First-principles data

At the GGA-PBEsol level, the (110) facet of Mo₄W₂Nb in I4mm (t_film = 11.1 Å) shows an electron work function of 4.61 eV.
According to r²SCAN, a neutral missing carbon atom (site 1 of 2) in Mo₂W₄C₃ in Cm (vs. pure elements, 27 atoms/cell) has a defect formation energy of 0.69 eV.
According to LAK, a neutral native sulfur interstitial in demicheleite-(I) (bismuth sulfide iodide) (vs. pure elements, 24 atoms/cell) (remark: doubtful: it includes the strain energy of another functional's geometry) has a defect formation energy of 1.75 eV.
At the GGA-PBEsol level, mercury incorporated on the zinc sublattice in ZnY₄Se₃ in Pm3̄m (substitution level 1/4) (remark: doubtful) shows a substitutional energy of -0.48 eV.
At the DFT-LDA level, the (010) facet of Al₄CoTi in Amm2 (t_film = 3.9 Å) shows a density of electronic states g(E) within roughly 0.2 eV on either side of the Fermi level of 0.745 states/eV per atom.
According to DFT-LDA, a neutral missing yttrium atom in yttrium nickel borocarbide (YNi₂B₂C) in I4/mmm (vs. pure elements, 30 atoms/cell) (remark: doubtful: it includes the strain energy of another functional's geometry) has a defect formation energy of 5.33 eV.
According to BEEF-vdW, a neutral native vanadium interstitial in ordered VW₀.₅Mo₀.₅S₄ in P3m1 (vs. pure elements, 36 atoms/cell) (remark: doubtful: it includes the strain energy of another functional's geometry) has a defect formation energy of -0.51 eV.
At the r²SCAN level, the (100) facet of Cd₂SrGe₂ in I4/mmm (t_film = 8.9 Å) shows a density of electronic states g(E) within roughly 0.2 eV on either side of the Fermi level of 0.428 states/eV per atom.
According to Hartree-Fock, cadmium incorporated on the silver sublattice in NbAg₃S₄ in P4̄3m (substitution level 1/12) has a net magnetic moment of the simulation cell (spin only) of 1 μ_B and a largest atomic spin magnetic moment of 0.428 μ_B.
At the r²SCAN level, the (110) facet of Pd₄ZrCa₃ in P4/mmm (t_film = 12.0 Å) shows an avg. NN distance rNN of 2.852 angstrom, a film thickness (nucleus to nucleus) of 10.26 angstrom and a separation of the closest pair of atoms of 2.657 angstrom.
At the GGA-PBEsol level, the (100) facet of InNi₂La₂ in P4/mbm (t_film = 11.3 Å) shows an electron work function of 2.73 eV.
According to SevenNet-l3i5 (machine-learned potential), Pt₄Ni₃Co in P1 has a Voigt–Reuss–Hill shear modulus of 69.27 GPa, a Young's modulus (Voigt–Reuss–Hill average) of 188.6 GPa, a highest phonon frequency at q = 0 for the cell used in the calculation of 255.2 1/cm, a Hill-averaged Poisson ratio of 0.361, a longitudinal sound speed in the polycrystalline material of 4.502 km/s and a polycrystalline transverse sound velocity of 2.099 km/s.